First-principles data

When the reaction O-H* + SiMe2Cl2 → O-SiMe2Cl* + HCl (SiMe2Cl2 = dichlorodimethylsilane) on amorphous SiO₂ with 4.1 OH per 100 Å² of surface (1.45 nm² supercell) is calculated with HSE06-D3(BJ)//r2SCAN+rVV10 (remark: r2SCAN+rVV10 missed its lab check on barriers; one patch of a glass that a learned potential made; the adsorbed and transition states count from slightly different forms of the surface; the reference surface relaxed to a lower form; the slab has a lower form), the activation energy Ea referenced to the adsorbed state is 1.15 eV.

We ran rev-vdW-DF2//r2SCAN+rVV10 on the etch step (*Ge)2SiCl2 + HCl(g) → (*Ge)SiCl3 + *GeH (HCl breaking the Si-Ge back bond; once the site has reacted with 1 Cl2; Ge in place of three of the site's Si neighbours) on Cl-terminated Si(100)-(2×1), one Cl per dimer atom (1.18 nm² surface cell) (remark: r2SCAN+rVV10 missed its lab check on barriers; a lower path may exist; includes the strain of a crowded layer) and found that its activation energy Ea, referenced to the adsorbed state is 1.65 eV, its transition-state energy relative to the separated reactants is 1.50 eV, its backward reaction barrier is 1.56 eV and its max_(i<j) (Ej − Ei) along the reaction path is 1.65 eV.